Formula & Case & Functional & Remark & Ionization energy averaged over both surfaces [eV] & Electron affinity referenced to the mean vacuum level of the two surfaces [eV] & Computed band gap (counting any surface states) [eV] \\
\hline
slab model of the tetragonal ZrO$_{2}$ (100) surface (P42/nmc, free-standing, 7 cation layers) & indexed on a 3.6 × 3.6 × 5.2 Å cell, bare & r²SCAN+rVV10 & not checked against measurements; the k-mesh can miss a band edge & 5.69 & 1.87 & 3.8 \\